Calculated properties

## Ta28O33 (tantalum oxide) in Cmmm, No. 65
r²SCAN results
density: 12.08 g/cm³
energy above competing phases: 34 meV/atom
cohesive energy: 7.52 eV/atom
states at Fermi level: 0.20 per eV per atom

## YInSe2 (yttrium indium selenide) in R-3m, No. 166
r²SCAN results
density: 5.25 g/cm³
energy above competing phases: 37 meV/atom
cohesive energy: 4.40 eV/atom

## PrPtGa2 intermetallic in Cmcm, No. 63
r²SCAN results
density: 9.87 g/cm³
energy above competing phases: 45 meV/atom
states at Fermi level: 0.38 per eV per atom

## Sr4MnTiO8 in Cmmm
r2SCAN+U results
density: 5.23 g/cm³
energy above competing phases: -11 meV/atom

## Hg6MoP13Te in P-3, No. 147
r2SCAN+rVV10 results
density: 6.80 g/cm³
energy above competing phases: 251 meV/atom
cohesive energy: 2.67 eV/atom
states at Fermi level: 0.28 per eV per atom

## La2Pt2O5 (lanthanum platinum oxide) in P42/m, No. 84
r²SCAN results
density: 9.73 g/cm³
energy above competing phases: -31 meV/atom
cohesive energy: 6.09 eV/atom

## Cu15O8 (copper oxide) in R-3m, No. 166
r²SCAN results
density: 6.02 g/cm³
energy above competing phases: 55 meV/atom
cohesive energy: 4.01 eV/atom
states at Fermi level: 0.41 per eV per atom

## Ni2PtN (nickel platinum nitride) in Cmcm, No. 63
GGA-PBEsol results
density: 12.57 g/cm³
energy above competing phases: 268 meV/atom
states at Fermi level: 1.04 per eV per atom

## Ti3Al5 intermetallic in C2/m, No. 12
r²SCAN results
density: 3.65 g/cm³
energy above competing phases: 32 meV/atom
cohesive energy: 4.43 eV/atom
states at Fermi level: 0.54 per eV per atom

## WSi2O7 in P42212, No. 94
r²SCAN results
density: 3.91 g/cm³
energy above competing phases: 40 meV/atom
cohesive energy: 6.42 eV/atom

## CsTbMnS3 (cesium terbium manganese sulfide) in Cmcm, No. 63
r2SCAN+rVV10 results
density: 4.49 g/cm³
energy above competing phases: -4 meV/atom

## In2Se3 (indium sesquiselenide) in Cm, No. 8
r2SCAN+rVV10 results
density: 5.79 g/cm³
energy above competing phases: 6 meV/atom
cohesive energy: 3.35 eV/atom
experiment: In2Se3 (phase not stated): density = 5.7 g/cm³, cohesive energy = 3.05 eV per atom (heats of formation)